First-principles data

scheelite-type LuVO4 (I41/a), Dy substituting for Lu, 1 in 4
functional: HSE06
cell spin magnetic moment: 5 Bohr magnetons
maximum local spin moment: 4.914 Bohr magnetons

LaHf2Zn9 (R-3m), neutral Hf vacancy, 36-atom cell
functional: HSEsol
electronic density of states near the Fermi level (within about 0.4 eV): 0.457 states/eV per atom

ZrSSe (Pmn21), 2D sheet, 3-layer
functional: r2SCAN+D3(BJ)-ATM
me*: 0.72 m₀

chalcopyrite zinc tin phosphide, Br_P, x_Br = 12.5%
functional: HSE06
unit-cell parameter a: 5.729 angstrom
lattice parameter c: 11.65 angstrom
avg. dopant–NN distance (4 neighbors): 2.841 angstrom
ΔV_atom/V_atom: 4.691 %

WZ gallium arsenide
functional: DD-r2SCANH
calculated largest energy gap near the Fermi level: 1.408 eV
calculated energy separation between the highest filled and lowest empty states: 1.408 eV
expt.: GaAs (phase not stated): band gap = 1.43 eV (near room temperature)

Ag2GeTe3 (Cmc21), (010) surface, 7.6 Å film
functional: PET-OMat-S (machine-learned potential)
γ_surf: 0.14 J/m2

Zr4CrZn3 (P4/mmm)
functional: HSE06
remark: doubtful: it includes the strain energy of another functional's geometry
formation energy: -0.05 eV/atom

scheelite-type strontium chromate(001) slab, 9.2 Å slab
functional: r2SCAN+rVV10
γ_surf: 0.61 J/m2

Al4As3Sb (I-42m), P substituting for As (site 1 of 2), 1 in 15
functional: evGW@r2SCAN
calculated largest energy gap near the Fermi level: 1.884 eV
calculated energy separation between the highest filled and lowest empty states: 1.884 eV

Co2Ag2Cu(001) slab (C2/m), 5.5 Å slab
functional: HSE06
calculated energy gap: 0.00 eV

LaAuO (R-3m), (11-20) surface, 10.1 Å film
functional: HSE06
calculated lowest direct band-gap energy E_dir: 1.451 eV

Ru4Co, film with its surfaces parallel to the (0001) planes, ~11 Å thick ({111} of the parent cubic lattice), outermost Ru replaced by Cu
functional: HSE06
calculated energy gap: 0.00 eV

thortveitite-type manganese pyrophosphate (C2/m), Au_Mn, on 1 of 8 sublattice sites
functional: PBEsol
remark: not the ground state
cell spin magnetic moment: 34 Bohr magnetons
maximum local spin moment: 4.272 Bohr magnetons

TiNiCuAl (F-43m), (110) surface, 6.2 Å film
functional: LDA
workfunction: 4.54 eV

BaAgBiTe3 (P21/m), (010) surface, 4.5 Å film
functional: r2SCAN
IP: 4.94 eV

Sc5Pt4Ga (P4/mmm), Al substituting for Ga, 1 in 4
functional: r2SCAN
electronic density of states near the Fermi level (within about 0.4 eV): 0.533 states/eV per atom

PtNi2Si3 (R3m), Sn_Si (site 1 of 3), on 1 of 12 sublattice sites
functional: PET-OMAD-S (machine-learned potential)
energy of substitution: 0.45 eV

Ca8Y (I4/mmm), neutral Y-on-Ca antisite (next to 10 Ca and 2 Y), 27-atom cell
functional: r2SCAN
mean radial displacement of the defect's first coordination shell (positive outward): -0.041 angstrom
maximum atomic displacement in the host lattice: 0.081 angstrom

NbPt8(001) slab (I4/mmm), 5.9 Å slab
functional: HSE06
remark: doubtful: it includes the strain energy of another functional's geometry
γ_surf: 2.31 J/m2

Y2MnSnO6 (R3), neutral V_O (site 2 of 2), simulation box of 40 atoms
functional: r2SCAN
mean radial displacement of the defect's first coordination shell (positive outward): 0.025 angstrom
maximum atomic displacement in the host lattice: 0.207 angstrom

Sn2GeSi (Pm)
functional: PET-OMAD-S (machine-learned potential)
remark: without LO-TO splitting
highest-frequency Γ mode without LO–TO splitting: 346 cm^-1

orthorhombic lanthanum gallate (Pnma), Y_La, on 1 of 8 sublattice sites
functional: vdW-DF-cx
remark: doubtful: it includes the strain energy of another functional's geometry
energy of substitution: 0.17 eV

Ti3Ag3S8 (R-3m), Sn substituting for Ti, 1 in 6
functional: PBEsol
electronic density of states near the Fermi level (within about 0.4 eV): 0.348 states/eV per atom

sodium nickel oxide(010) slab (Pmmn), 6.8 Å slab
functional: r2SCAN+rVV10
E_vac − E_CBM: 3.85 eV